According to r2SCAN meta-GGA, Cu3Sn4 in R-3m has a real dielectric function ε$_{1}$(633 nm) of -26 and an imaginary part of the dielectric constant at a wavelength of 633 nm of 26. At the r2SCAN meta-GGA level, intermetallic YScRh$_{2}$Ga$_{4}$ in #38 shows a smallest gallium–gallium separation d$_{min}$ of 2.53 Å, a Rh–Ga nearest-neighbor distance of 2.55 Å, an Y–Rh nearest-neighbor distance of 2.78 Å and a Sc–Rh nearest-neighbor distance of 2.79 Å. At the r2SCAN shifted to the HSE06 gap level, silver zinc fluoride (Ag$_{6}$ZnF$_{8}$) in #148 shows a calculated absorption onset relative to the band gap of 0.40 eV, an energy at which direct absorption first reaches 10 per micrometre of 4.21 eV, a direct absorption coefficient at 589 nm of 0.00 per μm and an ideal solar cell efficiency for a 0.5 μm thick absorber with direct absorption only of 9.1 %. At the HSE06 hybrid DFT level, potassium zinc antimonide (KZnSb) in #194 shows a calculated bandgap energy of 1.42 eV. At the r2SCAN meta-GGA level, lithium europium palladium silicide (LiEu$_{2}$Pd$_{4}$Si$_{3}$) in #115 shows a 5d orbital population per Eu atom (occupied states) of 1.7, a centroid of the occupied Eu 5d PDOS (E$_{F}$ = 0) of -3.05 eV, a 4f orbital population per Eu atom (occupied states) of 6.8, a centroid of the occupied Eu 4f PDOS (E$_{F}$ = 0) of -0.34 eV, a 4d orbital population per Pd atom (occupied states) of 9.3 and a centroid of the occupied Pd 4d PDOS (E$_{F}$ = 0) of -3.73 eV. According to r2SCAN meta-GGA, PdCuAl3 in P3m1 has a CIELAB lightness L* of 77, a CIELAB a* of -4, a b* (CIELAB color) of 0.00 and a CIELAB chroma of 4. At the r2SCAN meta-GGA level, YMn2Al9 in P6/mmm shows a plasma frequency of 2.96 eV, a v$_{F}$,rms of 4.03 ×10⁵ m/s, an interconnect figure of merit ρλ of 26.0 ×10⁻¹⁶ Ω m², an ω$_{p}$,min of 1.79 eV, a max. plasma freq. of 4.47 eV and a ρλ product along the best axis of 13.0 ×10⁻¹⁶ Ω m². According to r2SCAN meta-GGA, Ni$_{4}$As$_{3}$SeS$_{4}$ in #146 has an electric field gradient V$_{zz}$ at As of 19.7 ×10²¹ V/m², an As-site field-gradient asymmetry parameter of 0.24, a magnitude of C$_{Q}$(As) of 148 MHz, a highest As NQR frequency of 74.7 MHz, an electric field gradient V$_{zz}$ at Se of 37.2 ×10²¹ V/m² and a Se-site field-gradient asymmetry parameter of 0.06. According to r2SCAN meta-GGA, intermetallic Ca$_{2}$Ag$_{3}$Au$_{4}$ in #69 has a real dielectric function ε$_{1}$(633 nm) of -13 and an imaginary part of the dielectric constant at a wavelength of 633 nm of 12. At the r2SCAN+rVV10 level, Sc$_{7}$CBr$_{12}$ in #146 shows a volume of 24.5 Å^3/atom. According to HSE06 hybrid DFT, RbCuSb2Se4·H2O in Pnma has a calculated bandgap energy of 1.00 eV. According to r2SCAN+rVV10, calcium scandium bismuth sulfide (Ca$_{2}$Sc$_{2}$Bi$_{2}$S) in #139 has an intensity reflection coefficient at 450 nm of 41 %, an intensity reflection coefficient at 550 nm of 37 %, an intensity reflection coefficient at 633 nm of 35 % and an intensity reflection coefficient at 650 nm of 35 %. At the r2SCAN meta-GGA level, Ti$_{4}$C$_{2}$SbP in #187 shows a C$_{11}$ of 266 GPa, a C$_{12}$ of 128 GPa, a C$_{13}$ of 99.4 GPa, a C$_{33}$ of 313 GPa and a C$_{44}$ of 122 GPa. At the r2SCAN meta-GGA level, wakefieldite (VYO$_{4}$) shows an n-type DOS effective mass of 1.2 m_0, a N$_{c}$ at 300 K of 3.4e+19 per cm³, a CB1–CB2 separation of 0.62 eV, a m$_{h}$* of 4.1 m_0, a valence-band density-of-states effective mass of 6.0 m_0 and a VB effective density of states at 300 K of 3.7e+20 per cm³. According to r2SCAN+rVV10, barium palladium arsenide (Ba$_{8}$Pd$_{3}$As) in #166 has a shear modulus μ of 5.6 GPa, a Young's modulus of elasticity of 14.9 GPa, a Poisson ratio of 0.32, a calculated density of 4.39 g/cm³, an incompressibility K of 13.5 GPa and a universal anisotropy index A^U of 0.96. At the r2SCAN meta-GGA level, intermetallic YMg$_{3}$Pd in #11 shows an interband imaginary permittivity ε″ at 3 eV of 7.5 and an interband imaginary permittivity ε″ at 5 eV of 4.0.